DFT results

Within HSE06, the complex formed by a N-on-B antisite and N-site O in hexagonal boron nitride (at the measured lattice, charge 0, spin 1/2, about Cs symmetry, nucleus: N with 2 N at 1.39 Å, part of the defect and with the most spin) is found to have a ¹⁴N isotropic hyperfine coupling constant of 42.4 MHz, a dipolar hyperfine coupling T of ¹⁴N (A∥ = A_iso + 2T) of 40.9 MHz, an e²Qq/h (¹⁴N) of 4.60 MHz, an EFG asymmetry (V_xx − V_yy)/V_zz of 0.59, a spin density integrated over the atom's Voronoi cell of 0.677 electrons and an atomic s spin population ρ_s (PAW sphere) of 0.023 electrons. Within HSE06, Ir on Ga's site in wurtzite GaN [P63mc] (charge +1, spin 1/2, about Cs symmetry, nucleus: N with 1 Ir at 1.97 Å and 3 Ga at 1.98 to 1.99 Å, 1.97 Å from the atom with the most spin) is found to have a ¹⁴N isotropic hyperfine coupling constant of 0.44 MHz, a dipolar hyperfine coupling T of ¹⁴N (A∥ = A_iso + 2T) of 3.02 MHz, an e²Qq/h (¹⁴N) of 2.67 MHz, an EFG asymmetry (V_xx − V_yy)/V_zz of 0.04, a spin density integrated over the atom's Voronoi cell of 0.054 electrons and an atomic s spin population ρ_s (PAW sphere) of 0.001 electrons. Within r²SCAN on HSE06 geometries, Si-site Bi in sinoite (disilicon dinitride oxide) (charge -2, spin 1/2, about C1 symmetry, nucleus: N with 3 Si at 1.72 to 1.74 Å, 3.18 Å from the atom with the most spin) (remark: this charge is never the stable one; in a test radical the isotropic part was over 25% off the all-electron value) is found to have a ¹⁴N isotropic hyperfine coupling constant of 16.1 MHz and a dipolar hyperfine coupling T of ¹⁴N (A∥ = A_iso + 2T) of 2.27 MHz. Within PBEsol on HSE06 geometries, the complex formed by Al-site B and Al-site Ca in aluminum nitride (AlN) (charge 0, spin 1/2, about Cs symmetry, nucleus: N with 3 Al at 1.91 to 1.92 Å, with the most spin) is found to have a ¹⁴N isotropic hyperfine coupling constant of 18.1 MHz, a dipolar hyperfine coupling T of ¹⁴N (A∥ = A_iso + 2T) of 30.9 MHz, an e²Qq/h (¹⁴N) of 4.70 MHz and a spin density integrated over the atom's Voronoi cell of 0.689 electrons. Within HSE06, the complex formed by Hf-site Ca and O-site N in monoclinic hafnia [P2₁/c] (charge -2, spin 1/2, on the O site with 4 Hf at a mean 2.20 Å, about C1 symmetry, nucleus: N with 3 Hf at 2.14 to 2.19 Å and 1 Ca at 2.48 Å, part of the defect and with the most spin) is found to have a ¹⁴N isotropic hyperfine coupling constant of 17.9 MHz, a dipolar hyperfine coupling T of ¹⁴N (A∥ = A_iso + 2T) of 37.2 MHz, an e²Qq/h (¹⁴N) of 6.01 MHz, an EFG asymmetry (V_xx − V_yy)/V_zz of 0.03, a spin density integrated over the atom's Voronoi cell of 0.835 electrons and an atomic s spin population ρ_s (PAW sphere) of 0.017 electrons.